DFT results

DFT (r2SCAN) predicts that a neutral La vacancy in La2RhPtP2 (space group P3m1) (54-atom cell, from the pure elements) has an energy of formation of 5.01 eV. PET-OMAD-S+D3(BJ) (machine-learned potential) gives AlIn4GaSe6 (space group Cm) a Voigt–Reuss–Hill shear modulus of 19.11 GPa, an isotropic Young's modulus in the Voigt–Reuss–Hill (VRH) scheme of 48.68 GPa, a highest zone-center phonon frequency of the computed cell of 380.3 1/cm, a ΔE_mix vs. Cm In₅GaSe₆ and Cm Al₅GaSe₆ of -0.261 meV atom⁻¹ and a VRH Poisson's ratio of 0.274. DFT (r2SCAN) gives a substitutional scandium impurity at the iron site (12-fold site) in epsilon-Fe₅Al₈ (1 in 10) a D(E) averaged from about 0.4 eV below to about 0.4 eV above EF of 0.448 states/eV per atom, a spin polarization P close to the Fermi level of -22.57 %, a net μ_spin per cell of 17.07 μ_B and a largest single-site spin moment (m_max) of 2.527 μ_B. r²SCAN+rVV10 predicts that a neutral nickel-site vacancy (next to 4 Co, 4 Fe and 4 Ni) in orthorhombic FeCo₂PtNi₄ (space group Pmmm) (32-atom cell, from the pure elements) has an energy of formation of 2.10 eV. SG4 predicts that the (10-11) surface of hexagonal SnBr₂ (space group P6₃/m) (8.1 Å film) has an ionization potential of 6.04 eV. DFT-PBEsol predicts that neutral antisite lanthanum on the yttrium sublattice in cubic LaYGaAl (space group F-43m) (32-atom cell) has a D(E) averaged from about 0.4 eV below to about 0.4 eV above EF of 0.536 states/eV per atom. r²SCAN+SOC gives A15 V₃Ge (space group Pm-3n) a D(E) averaged from about 0.4 eV below to about 0.4 eV above EF of 1.195 states/eV per atom. hybrid DFT (HSE06) gives the (101) surface of tetragonal Ca₂MgCu₄ (space group I4/mcm) (6.0 Å film) a calculated Eg of 0.00 eV. PET-OMAD-S (machine-learned potential) gives neutral antisite selenium on the tin sublattice (site 2 of 2) in trigonal TaSn₃Se₈ (space group P-3m1) (36-atom cell, from the pure elements) (remark: doubtful: it includes the strain energy of another functional's geometry) an energy of formation of 1.36 eV. optPBE-vdW gives monoclinic Cu₈Ti₂Pt (space group C2/m) (remark: doubtful: it includes the strain energy of another functional's geometry) a formation energy from the elements of -0.07 eV atom⁻¹. hybrid DFT (HSE06) predicts that neutral antisite nitrogen on the sulfur sublattice in monoclinic PbC₂N₂S₂ (space group C2/c) (28-atom cell) has a mean radial shift ⟨Δr⟩ of the defect's first neighbours (negative if inward) of 0.017 Å and a greatest distance moved by any host atom of 0.270 Å. DFT (r2SCAN) gives the (110) surface of tetragonal WCo₂Al (space group P4/mmm) (7.6 Å film) a D(E) averaged from about 0.2 eV below to about 0.2 eV above EF of 0.851 states/eV per atom. rMS-RPBEl gives the (001) surface of cubic PtSbTe (space group P2₁3) (13.1 Å film) a work function of 4.47 eV. DFT (r2SCAN) gives CoPd2Ni5 (space group C2/m) an a-axis length of 5.567 Å, a b lattice parameter of 14.98 Å, a cell length c of 2.571 Å, a density of 9.852 g cm⁻³, a mean nearest-neighbor separation of 2.466 Å and a mean interatomic distance between cobalt and its 12 nearest neighbouring atoms of 2.463 Å. hybrid DFT (HSE06) predicts that the (100) surface of tetragonal Cs₂N₃Br (space group P4/mbm) (6.3 Å film) has a mean nearest-neighbor separation of 2.226 Å, an extent of the slab's atomic coordinates along the surface normal of 4.582 Å and a min. internuclear distance of 1.162 Å. hybrid DFT (HSE06) predicts that a substitutional tin impurity at the aluminum site (site 6 of 6) in monoclinic Al₂PSb (space group Cm) (1 in 18) has a calculated maximum gap around the Fermi energy of 1.232 eV and a calculated energy of the lowest unoccupied state relative to the highest occupied state of 0.000 eV. DFT (LDA) predicts that the (100) surface of orthorhombic V₅Cr (space group Cmmm) (4.1 Å film) has a D(E) averaged from about 0.2 eV below to about 0.2 eV above EF of 1.573 states/eV per atom. DFT (LDA) gives LiNbO3-type ZnSnO₃ an atomic volume of 11.0 Å3/atom. DFT (r2SCAN) predicts that neutral hydrogen in an interstitial position in cubic Cu₆InO₈Cl (space group Fm-3m) (32-atom cell) has a greatest distance moved by any host atom of 0.224 Å. DFT-PBEsol gives the (11-20) surface of rhombohedral BaRh₂Zn (space group R3m) (4.4 Å film) a surface energy σ of 1.26 J m-2. rVV10 gives Nb substituting for Ta in TaSnPtS6 (space group P1) (1 in 4) (remark: doubtful: it relaxed to a cell whose proportions differ from the given one's by over 8%) a substitution energy of -0.13 eV. TASK predicts that a neutral Ba-on-In antisite in BaIn2S2Se2 (space group Cccm) (28-atom cell) has a net μ_spin per cell of 1 μ_B and a largest single-site spin moment (m_max) of 0.168 μ_B. DD-r²SCANH gives a substitutional sulfur impurity at the selenium site in trigonal BeSe (space group P-3m1) (1 in 18) a calculated maximum gap around the Fermi energy of 4.543 eV and a calculated energy of the lowest unoccupied state relative to the highest occupied state of 4.543 eV. When undoped BeSe (F-43m) is measured, the band gap is 4.0 eV. DFT (r2SCAN) predicts that güggenite (MgCu₂O₃) has a D(E) averaged from about 0.4 eV below to about 0.4 eV above EF of 0.351 states/eV per atom.